Calculations on amorphous indium gallium oxide (In:Ga = 1:5 in atomic ratio) with interstitial oxygen (at a site where it rests at charge 0 as a peroxide ion, with O bonded to Ga at 1.85 Å, Ga at 2.34 Å, and O bonded to Ga at 1.96 Å, In at 2.18 Å, Fermi level at the conduction band minimum, against ½O2) with HISS (remark: a learned potential made the glass; not checked against measurements, and a related check on crystals missed; a single hole may be bound too weakly; one site in one model; includes a lasting rearrangement of the glass) yield a defect formation energy, q = -1 of -0.48 eV.
With rev-vdW-DF2, we obtain for OSiO adsorbed on Ru(0001) (remark: this method missed its lab check) a formation energy referenced to gas-phase H₂O, SiH₄ and H₂ of -1.92 eV.